r2SCAN gives an O atom (bonded to 1 In and 2 Zn at 1.87 to 2.04 Å) in a-InGaZnO4 at a low density of 4.75 g/cm³ (defect-free, melt-quenched sample 5) (remark: such values missed their lab check; a learned potential made the glass) a ¹⁷O QCC (C_Q) of 5.42 MHz and an EFG tensor asymmetry of 0.51.
r2SCAN+rVV10 gives HCOOH on the (101) surface of α-cristobalite SiO2 carrying 4.9 Si–CH3 groups per nm² (molecular adsorption, coverage 0.61 nm⁻²) a closest H···O hydrogen-bonding contact from adsorbate O-H to the acceptor O of 1.79 Å, a largest change in O-H bond length on adsorption of 0.018 Å, a largest change in C-O bond length on adsorption of -0.012 Å and a largest change in C-H bond length on adsorption of 0.002 Å.